Simulation summary

Formula & Space group & Case & Method & Remark & Bulk modulus [GPa] \\
\hline
Y$_2$CuAl & Fm$\bar{3}$m & - & PET-OMAD-S (machine-learned potential) & - & 64 \\
LiLaYC3O9F & P3m1 & - & SevenNet-l3i5 (machine-learned potential) & - & 92 \\
EuAl$_2$GaSi & I4mm & - & PBEsol & - & 73 \\
BaInGa$_3$ & I$\bar{4}$m2 & - & PBEsol & - & 51 \\
AgCu$_5$ & Pmmm & - & PBEsol & - & 155 \\
MgBe$_2$As$_2$ & P$\bar{3}$m1 & - & r2SCAN & - & 83 \\
SrMg$_2$Cu$_2$ & I4/mmm & - & HSE06 & - & 41 \\
Pt2AsP3 & P21 & - & PET-OMAD-S (machine-learned potential) & - & 165 \\
Ti$_2$GaC & R3m & - & HSE06 & - & 154 \\
Mg6SSe5 & C2/m & - & PBEsol & - & 67 \\
CaSrSb & I4/mmm & - & PET-OMAD-S (machine-learned potential) & - & 30 \\
TaRh & P4/nmm & - & PBEsol & - & 238 \\
La$_2$CdCu & P4/mmm & - & PET-OMat-S (machine-learned potential) & - & 46 \\
Y$_3$CuS$_6$ & P$\bar{1}$ & - & MACE-MPA-0 (machine-learned potential) & - & 61 \\
Na$_3$Ag$_3$SbAs & R3m & - & PBEsol & - & 32 \\
W$_2$Cu & P$\bar{3}$m1 & - & EAM (force field) & - & 219 \\
SrLaIr2P2 & P-3m1 & - & PET-MAD-S 1.6 (machine-learned potential) & - & 99 \\
KLi$_2$As & R3m & - & BLYP & - & 19 \\
GaAl$_3$P$_3$Sb & Amm2 & - & GFN1-xTB (tight binding) & - & 69 \\
CaPdRuGe$_2$ & I$\bar{4}$m2 & - & PBEsol & - & 113 \\
MgScZr$_2$C & P4/mmm & - & PET-OMAD-S (machine-learned potential) & - & 107 \\
Mg4As2O & I4/mmm & - & MACE-MPA-0 (machine-learned potential) & - & 80 \\
InSc$_3$N$_2$As$_2$ & P3m1 & - & PET-MAD-S 1.6 (machine-learned potential) & - & 83 \\
CaMgSe2 & R3m & - & PET-MAD-S 1.6 (machine-learned potential) & - & 54 \\
LiCu$_2$SbS$_4$ & I$\bar{4}$2m & - & PBEsol & - & 59 \\
Mg$_4$Ga$_2$AsPN$_8$ & Pm & - & PET-MAD-S 1.6 (machine-learned potential) & - & 156 \\
GeGaAsSe & P3m1 & - & rev-vdW-DF2 & - & 32 \\
La$_6$As$_2$Se$_3$S & C2 & - & PBEsol & - & 77 \\
HfZn$_5$ & Cmmm & - & PBEsol & - & 107 \\
CTiV & P3m1 & 1 + 1 superlattice & GFN1-xTB (tight binding) & doubtful: the cell is unstable against strain in DFT & 163 \\
Ga$_2$Al$_2$PSbAs$_2$ & Fmm2 & - & PBEsol & - & 69 \\
ZrTi2Pd3Zn6 & Imm2 & - & PBEsol & - & 143 \\